First-principles data

- monoclinic HfO2 [P21/c], interstitial Ag, charge 0, spin 1/2, about C1 symmetry, nucleus: Hf with 7 O at 2.09 to 2.32 Å and 1 Ag at 2.57 Å, 2.57 Å from the atom with the most spin: r²SCAN on HSE06 geometries (remark: hardly checked against measurements for such a metal; this charge is never the stable one; the orbital term is left out, and may be large; the isotropic part lacks core polarization) isotropic hyperfine coupling constant of ¹⁷⁷Hf 7.87 MHz, dipolar ¹⁷⁷Hf hyperfine coupling constant T (A∥ = a_iso + 2T) 6.26 MHz